First-principles data

- CuMnTe3 in P-1: DFT (r2SCAN) unsigned on-site spin magnetic moment (Mn, w/ SOC) 3.69 μB, total spin moment (SOC included) 3.08 μB per formula unit
- Li4RuSbO6 in C2: DFT (r2SCAN) unsigned on-site spin magnetic moment (Ru, w/ SOC) 0.61 μB
- LaAcCuO4 in I4mm: r2SCAN+U unsigned on-site spin magnetic moment (Cu, w/ SOC) 0.60 μB
- rock-salt EuTe in Fm-3m: r2SCAN+rVV10 unsigned on-site spin magnetic moment (Eu, w/ SOC) 6.85 μB, total spin moment (SOC included) 6.98 μB per formula unit